compound & symmetry & theory & remark & B/G & compressional wave velocity [km/s] & S-wave velocity V$_{S}$ [km/s] & average elastic wave velocity v$_{m}$ [km/s] & θ$_{D}$ [K] & κ$_{min}$ [W/m·K] \\
\hline
CaZn$_{2}$Al$_{4}$ intermetallic & Cmmm & r²SCAN & metallic, and in good metals electrons carry most of the heat & 2.35 & 5.56 & 2.90 & 3.24 & 367 & 0.91 \\
Ba3Ga2SnO8 & P-3m1 & r²SCAN & - & 1.88 & 5.42 & 3.02 & 3.37 & 402 & 1.0 \\
IrAsS & Pmn2$_{1}$ & r²SCAN & - & 1.63 & 5.66 & 3.29 & 3.65 & 423 & 1.0 \\
SrCu(OH)$_{4}$·H$_{2}$O & P2/c & r²SCAN & - & 2.24 & 4.64 & 2.46 & 2.74 & 383 & 1.2 \\
Hf$_{2}$Co$_{3}$Al intermetallic & P6$_{3}$/mmc & r²SCAN & metallic, and in good metals electrons carry most of the heat & 2.12 & 4.77 & 2.57 & 2.87 & 356 & 0.96 \\
Ba$_{4}$CaSn$_{3}$O$_{12}$ (barium calcium tin oxide) & Im$\bar{3}$m & r²SCAN & metallic, and in good metals electrons carry most of the heat & 1.96 & 5.73 & 3.16 & 3.52 & 425 & 1.1 \\
Sc2GaGe2 & Immm & r²SCAN & metallic, and in good metals electrons carry most of the heat & 1.92 & 5.32 & 2.95 & 3.29 & 370 & 0.89 \\
La2NiSi & P21/m & r²SCAN & metallic, and in good metals electrons carry most of the heat & 3.28 & 3.36 & 1.56 & 1.76 & 179 & 0.42 \\
Y$_{2}$PdGeSi & C2/m & r²SCAN & metallic, and in good metals electrons carry most of the heat & 1.67 & 5.43 & 3.13 & 3.48 & 379 & 0.87 \\
Yb3Pd2Ga9 & Immm & r²SCAN & metallic, and in good metals electrons carry most of the heat & 1.58 & 4.24 & 2.48 & 2.75 & 313 & 0.75 \\
SrCoSi$_{2}$ (strontium cobalt silicide) & R$\bar{3}$m & r²SCAN & metallic, and in good metals electrons carry most of the heat & 1.66 & 5.99 & 3.46 & 3.84 & 431 & 1.0 \\
ordered PdZn$_{2}$Ga$_{0.5}$Al$_{0.5}$ & P$\bar{6}$m2 & r²SCAN & metallic, and in good metals electrons carry most of the heat & 2.53 & 4.85 & 2.47 & 2.77 & 332 & 0.88 \\
K$_{2}$ReI$_{6}$ (potassium rhenium iodide) & P2$_{1}$/c & r2SCAN+rVV10 & - & 2.62 & 2.09 & 1.05 & 1.18 & 104 & 0.21 \\
Y$_{3}$Bi$_{5}$O$_{12}$ (yttrium bismuth oxide) & I$\bar{4}$3m & r²SCAN & - & 1.65 & 4.09 & 2.37 & 2.63 & 306 & 0.75 \\
Zr2NiGe & P21/m & r²SCAN & metallic, and in good metals electrons carry most of the heat & 2.11 & 5.60 & 3.02 & 3.37 & 384 & 0.95 \\
crawfordite (Na$_{3}$Sr(CO$_{3}$)(PO$_{4}$)) & - & r²SCAN & - & 2.43 & 5.26 & 2.71 & 3.03 & 388 & 1.1 \\
Ca$_{3}$CuSn$_{3}$ intermetallic & C2/m & r²SCAN & metallic, and in good metals electrons carry most of the heat & 1.50 & 4.35 & 2.58 & 2.86 & 285 & 0.59 \\
BiGa$_{2}$RuO$_{8}$ (bismuth gallium ruthenium oxide) & Cmmm & r²SCAN & - & 2.21 & 6.69 & 3.55 & 3.97 & 531 & 1.6 \\
Bi2SiO5 & C2/c & r²SCAN & - & 1.49 & 3.45 & 2.05 & 2.27 & 276 & 0.70 \\
Ba$_{2}$Zn$_{4}$GaSi$_{3}$ (barium zinc gallium silicide) & P$\bar{4}$m2 & r²SCAN & metallic, and in good metals electrons carry most of the heat & 1.79 & 4.47 & 2.53 & 2.81 & 305 & 0.70 \\
TiTa3N4 & Pm-3m & r²SCAN & metallic, and in good metals electrons carry most of the heat & 2.36 & 6.42 & 3.34 & 3.74 & 510 & 1.5 \\
ZrMn$_{6}$AlSn$_{5}$ intermetallic & P$\bar{6}$m2 & r²SCAN & metallic, and in good metals electrons carry most of the heat & 1.24 & 4.52 & 2.82 & 3.11 & 352 & 0.82 \\
Ba2MgPd4Ge3 & P-4m2 & r²SCAN & metallic, and in good metals electrons carry most of the heat & 3.53 & 3.76 & 1.71 & 1.92 & 206 & 0.52 \\
La$_{2}$Sb (lanthanum antimonide) & P4/nmm & r2SCAN+rVV10 & metallic, and in good metals electrons carry most of the heat & 1.74 & 3.77 & 2.15 & 2.39 & 222 & 0.44 \\